Simulation summary

Ba₃NiRu₂Ir₃As₆ (space group F222) by BEEF-vdW (remark: doubtful: it includes the strain energy of another functional's geometry) => formation energy -0.65 eV atom⁻¹
Pd₅Au₂Sb (space group I4/mmm) by PBEsol => formation energy -0.28 eV atom⁻¹